Calculations on an O atom (neighbours Ga at 1.86 Å (which has 4 O), Zn at 2.01 Å (4 O), Zn at 2.06 Å (4 O), In at 2.43 Å (4 O); 5.17 Å from the defect) at an O vacancy holding one H (charge 0; as H on metal; the missing O was bonded to 2 In and 2 Zn; nearest metals Zn at 1.7 Å, Zn at 1.8 Å, Ga at 2.7 Å, In at 2.7 Å and Ga at 3.3 Å) in InGaZnO4 quenched into the amorphous state at 270 K ps⁻¹ with HSE06 on r2SCAN geometries (remark: not checked against measurements; a learned potential made the glass; it may ionize in a larger cell; this form is never the stable one in HSE06) yield an isotropic ¹⁷O hyperfine coupling of -105 MHz, a principal ¹⁷O hyperfine value (smallest in size) of -93.0 MHz, a principal ¹⁷O hyperfine value (middle in size) of -93.0 MHz and a principal ¹⁷O hyperfine value (largest in size) of -129 MHz. Calculations on an O atom (neighbours Zn at 2.18 Å (which has 5 O), In at 2.18 Å (5 O), In at 2.19 Å (6 O), In at 2.41 Å (5 O); 3.36 Å from the defect) at an O vacancy with one H 2.8 Å away (charge -1; as H on metal; the missing O was bonded to 3 In and 1 Ga; the metals nearest to the vacant site are Ga at 1.4 Å, In at 2.0 Å, In at 2.5 Å, In at 3.6 Å and Ga at 3.9 Å) in a-InGaZnO (In:Ga:Zn = 3:1:1) with r²SCAN (remark: not checked against measurements; a learned potential made the glass; metals trap two of the electrons, and in HSE06 such forms are almost never as stable as charge +1; without the cell's charged background, about 0.2 eV higher per unit of positive charge; with the core hole its sign may differ) yield an initial-state O 1s binding-energy shift (relative to its element's mean in the defect-free film) of 0.07 eV and an initial-state O 1s binding-energy shift (relative to the same atom without the defect) of 0.46 eV.